When L10 NbIr is calculated with LDA, the mean density of states in a window of roughly ±0.4 eV centred on EF is 0.849 states/eV per atom. When SrMgPd2Hg [F222, No. 22] is calculated with PBEsol, the mean density of states in a window of roughly ±0.4 eV centred on EF is 0.358 states/eV per atom. When H_i^{0} in MgIn4Ga4 [I4/mmm, No. 139] (27-atom supercell) is calculated with HISS, the mean density of states in a window of roughly ±0.4 eV centred on EF is 0.340 states/eV per atom. We ran r2SCAN+D3(BJ) on Sn substituting for Si in Sr3Al2Si2 [Immm] (10% Sn) and found that its mean density of states in a window of roughly ±0.4 eV centred on EF is 0.287 states/eV per atom. We ran optPBE-vdW on Yb4Rh7As6 [Im-3m] (remark: 4f moments left out) and found that its mean density of states in a window of roughly ±0.4 eV centred on EF is 0.409 states/eV per atom and its maximum site-projected spin moment is 0.000 μB. When a substitutional vanadium impurity at the niobium site in NbW3Mo2C3 [P3m1, No. 156] (1 in every 4 substituted) is calculated with PBEsol, the mean density of states in a window of roughly ±0.4 eV centred on EF is 0.443 states/eV per atom. When ordered CoAs0.25Sb0.75 [Pmm2, No. 25] is calculated with r2SCAN, the mean density of states in a window of roughly ±0.4 eV centred on EF is 0.657 states/eV per atom. We ran r2SCAN+SOC on Zn_Al (12-fold site) in Y2PdCuAl4 [Amm2, No. 38] (1 in every 16 substituted) and found that its mean density of states in a window of roughly ±0.4 eV centred on EF is 0.334 states/eV per atom. We ran N12 on B substituting for N in Ti2InN [P63/mmc] (1 in 8) and found that its mean density of states in a window of roughly ±0.4 eV centred on EF is 0.525 states/eV per atom. When In_Pd (site 1 of 3) in Sr2Pd4CuSn3 [P-4m2, No. 115] (1 in every 16 substituted) is calculated with HSE06, the mean density of states in a window of roughly ±0.4 eV centred on EF is 0.416 states/eV per atom. We ran r2SCAN+SOC on Ti3TaNb2Ru6 [P-3m1, No. 164] and found that its mean density of states in a window of roughly ±0.4 eV centred on EF is 1.065 states/eV per atom. When AgCuZnGeTe4 [I-4, No. 82] is calculated with v2-sregTM, the mean density of states in a window of roughly ±0.4 eV centred on EF is 0.158 states/eV per atom.